Computed values

Crystal  Symmetry  Case  Method  Energy of substitution [eV]
MgCdSi2P4  I-4  Ge_Si center (site 1 of 2), site fraction 1/8  N12  0.44